DFT results

Calculations on AgGaSiSe4 (space group I-4) with HSE06 yield a calculated electronic band gap of 2.65 eV. Experimentally, AgGaSiSe4 (orthorhombic) has a band gap of 2.63 eV.

With HSE06, we obtain for LiTlMoO4 (space group Cm) a calculated electronic band gap of 4.71 eV.

Calculations on C4H8F4O2Te (space group C2/c) with HSE06 yield a calculated electronic band gap of 5.29 eV.

With r²SCAN, we obtain for RhAl$_{4}$ (space group C2/c) a calculated electronic band gap of 0.00 eV.

With HSE06, we obtain for RbCu$_{2}$MoBr$_{8}$ (space group P$\bar{1}$) a calculated electronic band gap of 1.30 eV.

With HSE06, we obtain for Ca$_{3}$AuIn$_{3}$Ge$_{2}$ (space group P$\bar{6}$2m) a calculated electronic band gap of 0.00 eV.

With HSE06, we obtain for CaBi$_{2}$RuO$_{8}$ (space group P2/m) a calculated electronic band gap of 0.20 eV.

With HSE06, we obtain for MnSnO$_{4}$ (space group Cmmm) a calculated electronic band gap of 2.35 eV.

Calculations on Fr$_{2}$SeCl$_{6}$ (space group Fm$\bar{3}$m) with HSE06 yield a calculated electronic band gap of 3.36 eV.

Calculations on C11H11ClN2O4 (space group P21) with HSE06 yield a calculated electronic band gap of 4.94 eV.

With r²SCAN, we obtain for HfNb$_{2}$Cr$_{8}$Al (space group R3m) a calculated electronic band gap of 0.00 eV.

Calculations on Sr$_{2}$MnReN$_{4}$ (space group Pmmn) with HSE06 yield a calculated electronic band gap of 0.25 eV.

With r2SCAN+rVV10, we obtain for NaPSe4 (space group Ama2) a calculated electronic band gap of 0.50 eV.

With HSE06, we obtain for Ag$_{3}$CrI$_{2}$F$_{6}$ (space group C2/m) a calculated electronic band gap of 0.33 eV.

With HSE06, we obtain for NaOsF$_{6}$ (space group Fm$\bar{3}$m) a calculated electronic band gap of 3.65 eV.

Calculations on Ca$_{2}$Pd$_{4}$Sb$_{3}$As (space group P$\bar{4}$m2) with HSE06 yield a calculated electronic band gap of 0.00 eV.

With HSE06, we obtain for Fe$_{2}$AsSe$_{3}$ (space group Pm) a calculated electronic band gap of 0.29 eV.

Calculations on CdInNpCl$_{6}$ (space group P$\bar{3}$1c) with r2SCAN+U yield a calculated electronic band gap of 2.73 eV.

Calculations on Li$_{3}$Cr$_{2}$PuSe$_{6}$ (space group C2/m) with HSE06 yield a calculated electronic band gap of 1.19 eV.

Calculations on KNaTaCl6 (space group P-31c) with HSE06 yield a calculated electronic band gap of 1.39 eV.

Calculations on KFeTiS$_{3}$ (space group Cmcm) with HSE06 yield a calculated electronic band gap of 1.05 eV.

With HSE06, we obtain for Ba$_{2}$P$_{6}$O$_{17}$ (space group P2$_{1}$) a calculated electronic band gap of 7.44 eV.

With r2SCAN+U+rVV10, we obtain for Mn(NH$_{3}$)$_{2}$Br$_{2}$ (space group C2/m) a calculated electronic band gap of 3.64 eV.

With r²SCAN, we obtain for Ba2MgAu4Sn3 (space group P-4m2) a calculated electronic band gap of 0.00 eV.

With r²SCAN, we obtain for Zr$_{2}$Co$_{2}$Zn$_{3}$ (space group C2/m) a calculated electronic band gap of 0.00 eV.

With HSE06, we obtain for Na2PaIrO6 (space group C2/m) a calculated electronic band gap of 0.93 eV.

With HSE06, we obtain for FrBrCl$_{3}$ (space group P1) a calculated electronic band gap of 3.58 eV.

Calculations on Nb$_{3}$TeI$_{7}$ (space group P3m1) with HSE06 yield a calculated electronic band gap of 1.17 eV.

With r²SCAN, we obtain for CoPt9Cu2 (space group P4/mmm) a calculated electronic band gap of 0.00 eV.

With r²SCAN, we obtain for V$_{6}$FeAl (space group Amm2) a calculated electronic band gap of 0.00 eV.

Calculations on MnNi$_{2}$PdPt (space group P2$_{1}$/m) with r²SCAN yield a calculated electronic band gap of 0.00 eV.

Calculations on LiAgTe (space group F$\bar{4}$3m) with r²SCAN yield a calculated electronic band gap of 1.22 eV.